## Ru3Sn7 (space group Im-3m), In substituting for Sn (4-fold site), 7.14% In
optB88-vdW results
calculated E$_{gap}$ (HOMO-LUMO): 0.000 eV

## rhombohedral Zn$_6$S$_5$Te (space group R3), neutral vacant Zn site (site 2 of 4), 24-atom supercell
r2SCAN results
calculated E$_{gap}$ (HOMO-LUMO): 0.000 eV

## cubic Si$_8$C$_7$Ge (space group F-43m), neutral Ge antisite on the Si site (3-fold site), 64-atom supercell
PBEsol results
calculated E$_{gap}$ (HOMO-LUMO): 0.000 eV

## monoclinic CaPb$_2$SnTe$_4$ (space group P2/m), Sn-site In, substitution level 1/4
LDA results
calculated E$_{gap}$ (HOMO-LUMO): 0.000 eV

## Cs2BaSn2S4 (space group C2/m), neutral Cs vacancy, 27-atom cell
HSE06 results
calculated E$_{gap}$ (HOMO-LUMO): 0.000 eV

## tetragonal Mg$_2$Cd$_3$Se$_5$ (space group I-4m2), Se-site Bi (site 1 of 3), substitution level 1/25
DD-PBE0 results
calculated E$_{gap}$ (HOMO-LUMO): 0.917 eV
total spin magnetic moment of the cell: 1 μ_B
maximum spin magnetic moment on a single atom: 0.285 μ_B

## tetragonal Pb$_3$S$_2$Se (space group P4/mmm), Pb-site Sb (next to 5 S and 1 Se), substitution level 1/12
PBEsol results
calculated E$_{gap}$ (HOMO-LUMO): 0.000 eV

## triclinic Sn$_3$Ge$_9$Si$_2$ (space group P1)
optPBE-vdW results
calculated E$_{gap}$ (HOMO-LUMO): 0.000 eV